Simulation summary

Task: estimate the DFT (PBE) result for RbTlBi2O4 in C2.
Answer: hole eff. mass (directional harmonic avg.) 1.606 m0

Task: estimate the DFT (r2SCAN) result for monoclinic ordered Sn₀.₅Si₀.₅O₂ in P2₁.
Answer: hole eff. mass (directional harmonic avg.) 4.572 m0

Task: estimate the vdW-DF-cx result for monoclinic AgSbCl₄ in C2/m ((100) plane strained biaxially by +3%, remaining dimensions unchanged) (remark: doubtful).
Answer: hole eff. mass (directional harmonic avg.) 2.297 m0

Q: What does GLLB-SC give for rhombohedral Na₃SbS₃ in R3c (under an applied pressure of 6 GPa)?
A: The hole eff. mass (directional harmonic avg.) is 0.665 m0.

Q: What does DFT (PBE) give for trigonal ordered KSnAs₀.₅Sb₀.₅ in P3m1 (+1% [1-100] uniaxial strain) (remark: doubtful: the gap is so narrow that the bands may be inverted)?
A: The hole eff. mass (directional harmonic avg.) is 0.347 m0.

Q: What does BLYP give for triclinic ordered Ti₀.₅Hf₀.₅SnO₄ in P-1?
A: The hole eff. mass (directional harmonic avg.) is 1.853 m0.

Q: What does r²SCAN+D3(BJ) give for Ca2TiSiO6 in Fm-3m (+4.5% biaxial strain in the (001) plane, other dimensions held) (remark: doubtful)?
A: The hole eff. mass (directional harmonic avg.) is 1.137 m0.

Q: What does DFT (PBE) give for K3PS4 in I-42m (remark: doubtful)?
A: The hole eff. mass (directional harmonic avg.) is 5.812 m0.

Task: estimate the DFT (r2SCAN) result for orthorhombic Sr₂OCl₂ in Cmmm (under an applied pressure of 1.5 GPa) (remark: doubtful).
Answer: hole eff. mass (directional harmonic avg.) 2.174 m0

Q: What does GFN1-xTB (tight binding) give for WMoS2Se2 in Pm (-1% biaxial strain in the (001) plane)?
A: The hole eff. mass (directional harmonic avg.) is 0.732 m0, the E_strain is 2.218 meV atom⁻¹ and the average of the two in-plane principal stresses (tension taken as positive) is -1.986 GPa.

Q: What does DFT (r2SCAN) give for Ca2In2O5 in Ima2 (-1% biaxial strain in the (001) plane) (remark: doubtful)?
A: The hole eff. mass (directional harmonic avg.) is 0.927 m0.

Task: estimate the DFT (PBEsol) result for YIn3O6 in R3 (on the lattice of BiIn3O6) (remark: doubtful).
Answer: hole eff. mass (directional harmonic avg.) 3.930 m0

Q: What does DFT (PBE) give for MgCdIn4O8 in F-43m (-3% uniaxial strain along [110]) (remark: doubtful)?
A: The hole eff. mass (directional harmonic avg.) is 2.882 m0.

Q: What does DFT (PBEsol) give for SrPbHfTiO6 in I-4 (remark: doubtful)?
A: The hole eff. mass (directional harmonic avg.) is 1.157 m0.

Q: What does DFT (PBE) give for CdZnSe2 in P3m1?
A: The hole eff. mass (directional harmonic avg.) is 0.225 m0.

Q: What does GFN1-xTB (tight binding) give for rhombohedral TiSi₄C₅ in R3m (+2% biaxial strain parallel to (0001))?
A: The hole eff. mass (directional harmonic avg.) is 1.332 m0, the E_strain is 12.07 meV atom⁻¹ and the average of the two in-plane principal stresses (tension taken as positive) is 8.293 GPa.

Q: What does PBE+D3(BJ) give for monoclinic ordered In₀.₂₅Al₀.₇₅P₀.₅As₀.₅ in Pm (+1.6% biaxial strain parallel to (001))?
A: The hole eff. mass (directional harmonic avg.) is 0.218 m0, the E_strain is 5.640 meV atom⁻¹ and the average of the two in-plane principal stresses (tension taken as positive) is 2.425 GPa.

Q: What does DFT (r2SCAN) give for orthorhombic AlB₂N₃ in Cmc2₁ (+0.8% biaxial strain parallel to (010))?
A: The hole eff. mass (directional harmonic avg.) is 1.012 m0, the E_strain is 1.505 meV atom⁻¹ and the average of the two in-plane principal stresses (tension taken as positive) is 4.516 GPa.

Q: What does SCAN give for monoclinic NaHSn₂O₅ in Cm (cell parameters taken from NaHZr₂O₅)?
A: The hole eff. mass (directional harmonic avg.) is 1.030 m0.

Task: estimate the DFT (PBEsol) result for cubic CsRbPtI₆ in F-43m (-1.6% biaxial strain parallel to (111)) (remark: doubtful: the gap is so narrow that the bands may be inverted).
Answer: hole eff. mass (directional harmonic avg.) 0.709 m0

Q: What does DFT (r2SCAN) give for orthorhombic Pb₂AlNbO₆ in Pmm2?
A: The hole eff. mass (directional harmonic avg.) is 0.505 m0.

Task: estimate the DFT (PBEsol) result for Ga3AlO6 in Cm (-1.6% biaxial strain in the (001) plane).
Answer: hole eff. mass (directional harmonic avg.) 2.857 m0, E_strain 5.953 meV atom⁻¹ and average of the two in-plane principal stresses (tension taken as positive) -5.404 GPa

Q: What does vdW-DF-C09 give for rhombohedral ordered Ga₀.₈Al₀.₂P in R3m (sheared by +4.5% between the [11-20] and [1-100] axes)?
A: The hole eff. mass (directional harmonic avg.) is 0.225 m0, the E_strain is 6.973 meV atom⁻¹ and the σ_shear is 2.401 GPa.

Task: estimate the DFT (LDA) result for monoclinic MgPb₄Se₃Te₂ in Cm (sheared by +1.5% between the [100] and [010] axes).
Answer: hole eff. mass (directional harmonic avg.) 0.197 m0